## AlWO4 (space group P21/c)
r2SCAN+U results
b-axis hole effective mass: 4.5 mₑ
effective hole mass along a direction tilted 4° from the c axis: 5.7 mₑ
hole mass 4° off the bc-plane normal: 38 mₑ

## C12H8N2O4Se (space group C2/c)
r2SCAN+rVV10 results
m*h (2° off [101]): 1.2 mₑ
b-axis hole effective mass: 4.1 mₑ
hole effective mass mh* at 23° from [100]: 5.4 mₑ